At the ωB97M-V//ωB97X-D3(BJ) level, gaseous SnH2(iPr) (name: dihydrido(isopropyl)tin) (remark: not checked against measurements) shows a vertical ionization energy of 7.64 eV, an adiabatic ionization energy (AIE) of 6.90 eV, an EA_v of 1.19 eV, an adiabatic electron affinity E_ea of 1.79 eV and an E(neutral) − E(anion) at the anion's equilibrium geometry of 2.19 eV.

At the r²SCAN level, W diffusion via vacancies in molybdenum mononitride (MoN) (Pnma, orthorhombic) (on Mo's site, paired with a vacancy of Mo, axes b < c < a) (remark: this method missed its lab check; the perfect host can distort, which makes this less sure) shows an activation energy of diffusion at a fixed vacancy concentration of 2.55 eV.

At the ωB97X-D3(BJ) level, gaseous BH3(AsH3)⁺ (doublet, cation of: (arsine)trihydridoboron) shows a highest Hirshfeld spin population of any monatomic H ligand on the central B atom of 0.18 and a Hirshfeld spin population on the arsine ligand of 0.09.

According to r²SCAN, an O atom (neighbours Zn at 2.00 Å (which has 4 O), In at 2.09 Å (4 O), In at 2.15 Å (4 O), In at 2.64 Å (6 O); 2.75 Å from the defect) at an O vacancy (charge +1; the missing O was bonded to 4 In; nearest metals In at 2.2 Å, In at 2.3 Å, In at 2.4 Å and In at 2.7 Å) in amorphous indium gallium zinc oxide with an atomic ratio of In:Ga:Zn = 10:1:1 (remark: not checked against measurements; a learned potential made the glass; it may ionize in a larger cell; this form is never the stable one in HSE06) has an A_iso(¹⁷O) of -63.2 MHz, a ¹⁷O HFC tensor principal value of least magnitude of -55.4 MHz, a ¹⁷O hyperfine coupling A_yy (intermediate-magnitude principal value) of -56.4 MHz and a largest-magnitude principal value of the ¹⁷O hyperfine tensor of -77.6 MHz.

According to r²SCAN+rVV10, Ga-doped monoclinic Hf₀.₅Zr₀.₅O₂ (P21/c) with Ga on 6.25% of cation sites and charge-compensating vacancies on 1.56% of O sites (clamped to the polar phase's (111) plane at +3% biaxial strain, in its own lowest orientation, one quasi-random Hf15Zr15Ga2O63 cell) (remark: not checked against measurements) has an orientationally averaged static dielectric constant, clamped cell of 21.2, a static ε_zz at fixed strain, z along the film normal, the long axis at about 55° and the twofold axis at about 55° to z, and z within the obtuse angle of 20.8, a mean optical dielectric constant of 4.79, a lowest principal clamped static permittivity ε^S of 18.5, an intermediate principal component of the static permittivity tensor (clamped) of 20.4 and a largest principal static dielectric constant at fixed strain of 24.7.

At the r²SCAN+rVV10 on rescaled rev-vdW-DF2 geometries level, Al in place of one Si atom 4.5 Å below the Si-terminated IrSi(011) surface (axes b < a < c) (remark: the same calculation in rev-vdW-DF2 missed its lab check on pure metals) shows a ΔE_sub (Al from Al(s), Si to Si(s)) of 0.31 eV.

According to PBE0-D3(BJ), the gas-phase reaction Hf(tBu)(NMe2)3 → Hf(NMe2)3 + tBu (remark: not checked against measurements) has a bond dissociation energy at 298 K (as an enthalpy) of 263.7 kJ mol⁻¹ and a molar reaction entropy Δ_rS_m at 298 K and 1 bar of 207 J/(mol K).

At the harmonic transition-state theory on rev-vdW-DF2 level, C–C bond cleavage in C2* to give 2 C* on Ru(101̄1) (remark: this method missed its lab check on barriers) shows a lg(k_fwd/s⁻¹) at 200 °C of 7.1, a lg(k_fwd/s⁻¹) at 300 °C of 8.2, a lg(k_fwd/s⁻¹) at 400 °C of 8.9 and a 300 °C reverse rate constant per site at unit coverages, log10(k/s⁻¹) of -5.7.